Calculated properties

α-quartz silicon dioxide (P3$_{1}$21), +2.25% biaxial strain in the (0001) plane by Tersoff (force field) => energy difference ΔE with respect to the unstrained lattice 4.514 meV per atom, average in-plane stress (σ$_{xx}$ + σ$_{yy}$)/2 (tensile > 0) 2.350 GPa
Na2HCl (R-3m), -2.4% biaxial strain in the (0001) plane, other dimensions held by DFT (PBEsol) => energy difference ΔE with respect to the unstrained lattice 4.228 meV per atom, average in-plane stress (σ$_{xx}$ + σ$_{yy}$)/2 (tensile > 0) -1.531 GPa
CoZnO$_{2}$ (Cm), -2% biaxial strain in the (001) plane by rigid-ion Morse (force field) => energy difference ΔE with respect to the unstrained lattice 4.880 meV per atom, average in-plane stress (σ$_{xx}$ + σ$_{yy}$)/2 (tensile > 0) -3.376 GPa
beta-silicon carbide, +2% biaxial strain in the (111) plane by DFT (PBEsol) => energy difference ΔE with respect to the unstrained lattice 14.27 meV per atom, average in-plane stress (σ$_{xx}$ + σ$_{yy}$)/2 (tensile > 0) 10.91 GPa
Ba$_{2}$ZrTiO$_{6}$ (P4/mmm), -1.6% uniaxial strain along [110] by r2SCAN meta-GGA => energy difference ΔE with respect to the unstrained lattice 3.189 meV per atom, uniaxial stress (+ tensile, − compressive) -4.366 GPa
IrCo$_{2}$Cu$_{2}$Al$_{10}$ (P4mm), +1% biaxial strain in the (001) plane by PET-OMAD-S (machine-learned potential) => energy difference ΔE with respect to the unstrained lattice 1.892 meV per atom, average in-plane stress (σ$_{xx}$ + σ$_{yy}$)/2 (tensile > 0) 1.864 GPa
WMo3S8 (Cm), -2% uniaxial strain along [010] by PBE+D3(BJ) => energy difference ΔE with respect to the unstrained lattice 5.240 meV per atom, uniaxial stress (+ tensile, − compressive) -4.817 GPa
SnSiO4 (C2), -0.75% uniaxial strain along [010] by MACE-MPA-0 (machine-learned potential) => energy difference ΔE with respect to the unstrained lattice 0.130 meV per atom, uniaxial stress (+ tensile, − compressive) -0.287 GPa